First-principles data

Task: estimate the transition-state theory on ωB97M-V//r²SCAN+rVV10 result for the reaction O-H* + Si(NCO)4 → O-Si(NCO)3* + HNCO on amorphous SiO2 with 4.1 OH per nm² (1.45 nm² cell, gas at 10 Pa) (remark: r2SCAN+rVV10 missed its lab check on sticking probabilities; one patch of a glass that a learned potential made; the adsorbed and transition states count from slightly different forms of the surface; the slab has a lower form).
Answer: Arrhenius activation energy referenced to the adsorbed state at 250 °C 1.41 eV and log10 of the rate constant from the adsorbed state in s⁻¹ at 250 °C -1.5

Q: What does transition-state theory on r²SCAN+rVV10 give for the reaction O-H* + MoCl5 → O-MoCl4* + HCl at a full inhibitor layer of (dimethylamino)trimethylsilane (bound by SiMe3(NMe2) + H* → SiC3H9* + C2H7N; 2.0 per nm²), less one molecule per cell, on beta-Si3N4 (0001) with 6.0 OH and 6.0 NH groups per nm² (1.50 nm² surface unit cell, gas-phase pressure of 10 Pa) (remark: not checked against measurements; from a constrained structure, not a true saddle; the slab has a lower form; with estimated vibrations)?
A: The Arrhenius activation energy referenced to the adsorbed state at 400 °C is 1.16 eV, the log10(A / s⁻¹) for the reaction from the adsorbed state at 400 °C is 13.2, the log10 of the rate constant from the adsorbed state in s⁻¹ at 400 °C is 4.5, the log10 of the back-reaction rate constant in s⁻¹ at 400 °C is 8.1 and the log10 of the fraction of impinging molecules that react at 400 °C is -2.9.

Task: estimate the transition-state theory on r²SCAN+rVV10 result for the reaction EtI → C2H4* + I* + H* (in which further bonds part too; EtI = iodoethane) on clean Ru(0001) surface (1.01 nm² surface unit cell, gas-phase pressure of 10 Pa) (remark: this method missed its lab check on sticking probabilities; a lower path may exist; a structure isn't fully relaxed; its electronic state is in doubt).
Answer: Arrhenius activation energy referenced to the adsorbed state at 250 °C 0.07 eV, log10(A / s⁻¹) for the reaction from the adsorbed state at 250 °C 13.6, log10 of the rate constant from the adsorbed state in s⁻¹ at 250 °C 12.9 and log10 of the fraction of impinging molecules that react at 250 °C 0.0

Q: What does transition-state theory on rev-vdW-DF2//r²SCAN+rVV10 give for the reaction C6H6N* + H2 → aniline + H* at a full inhibitor layer of aniline (bound by aniline → C6H6N* + ½ H2; 2.0 per nm²) on clean W(110) surface (1.48 nm² surface unit cell, gas-phase pressure of 10 Pa) (remark: r2SCAN+rVV10 missed its lab check on layers' densities and losses; a barrierless path may exist; includes a rearrangement of the surface; the adsorbed molecule has a nearly broken bond; the saddle covers only part of the step)?
A: The Arrhenius activation energy referenced to the adsorbed state at 250 °C is 0.13 eV and the log10 of the rate constant from the adsorbed state in s⁻¹ at 250 °C is 11.7.